First-principles data

Mn5Si in P4/mmm
functional: WC
magnetic moment: 0.46 μB per atom

Co4Cu3 in R-3m, (11-20) surface, 6.2 Å film
functional: DFT-r2SCAN
work function: 4.44 eV

ZrTi2Nb6 in C2/m, (010) surface, 4.6 Å film
functional: AM05
remark: doubtful
density of states within about 0.2 eV of the Fermi level: 1.410 states/eV per atom

Ge1 Si1 Ti4 in #124, (1 0 1)-oriented surface, 5.8 Å film
functional: DFT (LDA)
work function: 3.71 eV

In3 P1 Sb2 in #156, tin atom occupying a phosphorus lattice site (site 2 of 2), 1 in 6
functional: vdW-DF
remark: doubtful: the moment doesn't fit the electron count, so bands are partly filled on this k-mesh
computed gap between filled and empty levels: 0.000 eV

HfPt2Cu in I4/mmm, (100) surface, 4.0 Å film
functional: DFT-r2SCAN
remark: doubtful
density of states within about 0.2 eV of the Fermi level: 0.628 states/eV per atom

As1 I1 Ra2 in #166, neutral vacancy on the iodine sublattice, 28-atom cell, from the pure elements
functional: r²SCAN+D3(BJ)
formation energy: 4.22 eV

Ni1 Si1 V1 in #62
functional: PBEsol+SOC
density of states within about 0.4 eV of the Fermi level: 0.796 states/eV per atom

Au1 Cs1 Te2 Zn1 in #67
functional: DFT-r2SCAN
formation energy: -0.71 eV per atom

Ag1 Cu1 Mg4 in #97, (1 0 0)-oriented surface, 16.2 Å film
functional: HISS
work function: 3.52 eV

Cd2 Mg2 S5 Zn1 in #8, (0 1 0)-oriented surface, 4.0 Å film
functional: DFT-HSE06
surface energy: 0.40 J/m²

Ti2VSn2S10 in C2/m, sheet, 1 layer
functional: r²SCAN+D3(BJ)
electron affinity: 6.19 eV

Ru4Ir in R-3m, (10-11) surface, 6.9 Å film
functional: DFT-HSE06
computed band gap: 0.00 eV

V4Cr2Mn3 in P-3m1, (11-20) surface, 8.0 Å film
functional: HSEsol
work function: 4.86 eV

Co4 Cu2 Ni1 in #160
functional: MACE-MPA-0 (machine-learned potential)
formation energy: 0.07 eV per atom

Mg1 Pb4 Se5 in #12
functional: DFT-r2SCAN
hole mass (harmonic mean over directions): 0.195 m_e

Ba5Ag in P4/mmm, (110) surface, 11.7 Å film
functional: r²SCAN+SOC
density of states within about 0.2 eV of the Fermi level: 1.366 states/eV per atom

Cu2 Ga1 Mn1 in #225, (1 1 0)-oriented surface, 6.2 Å film
functional: DFT-HSE06
work function: 4.58 eV

Ni2InGa2, (10-10) film, about 11 Å thick (on the ordered crystal's own axes), with Al for the outermost Ga
functional: DFT (LDA)
work function: 4.79 eV

Mo3S2Se4, neutral S vacancy (site 1 of 2) in a sheet, 27-atom cell
functional: DFT-PBEsol
remark: doubtful
electron affinity: 4.25 eV

K2 Se1 Sn1 Te1 in #2
functional: DFT-HSE06
computed widest gap near the Fermi level: 1.281 eV
computed gap between filled and empty levels: 1.281 eV

Ta4N5 in I4/m, Sb substituting for Ta, 25% Sb
functional: optB86b-vdW
density of states within about 0.4 eV of the Fermi level: 0.257 states/eV per atom

KH4MnO2Cl3 in P-1, F substituting for O (site 2 of 2), 1 in 8
functional: DFT-PBEsol
lattice constant a: 6.361 Å
lattice constant b: 6.911 Å
lattice constant c: 8.917 Å
mean distance from the doped site to its 2 nearest neighbours: 1.320 Å
change in volume per atom: -0.588 %

Au1 Co2 Hf5 in #140, gallium atom occupying a gold lattice site, 1 in 4
functional: AM05
remark: doubtful: it includes the strain energy of another functional's geometry
substitution energy: 0.26 eV

Ti3Pt in Pm-3n, V substituting for Ti, 1 in 24
functional: DFT-PBEsol
substitution energy: 0.19 eV

B1 Ga2 P3 in #8, (0 1 0)-oriented surface, 10.9 Å film
functional: PET-OMat-S (machine-learned potential)
surface energy: 0.75 J/m²

Bi3 Ge1 Pd4 Sr2 in #115, neutral antisite palladium on the bismuth sublattice (4-fold site), 30-atom cell
functional: MS-B86bl
density of states within about 0.4 eV of the Fermi level: 0.515 states/eV per atom

Cl3 Cs2 Cu1 I3 Mn1 in #42
functional: DFT-r2SCAN
mean distance from I to its nearest neighbour: 2.636 Å

vanadium trichloride in #162, neutral vacancy on the chlorine sublattice, 24-atom cell
functional: r²SCAN+D3(BJ)
net spin moment of the cell: 13 μB
largest spin moment on one atom: 1.999 μB

Al6 As3 P2 Sb1 in #25, neutral vacancy on the arsenic sublattice (site 2 of 3), 24-atom cell, from the pure elements
functional: DFT-HSE06
remark: doubtful: it includes the strain energy of another functional's geometry
formation energy: 4.37 eV

Ca3 Cd4 P6 Sr1 in #8
functional: DFT-HSE06
formation energy: -0.78 eV per atom

Al1 Cu2 Ta1 in #99, gallium atom occupying an aluminum lattice site, 1 in 8
functional: AM05
density of states within about 0.4 eV of the Fermi level: 0.380 states/eV per atom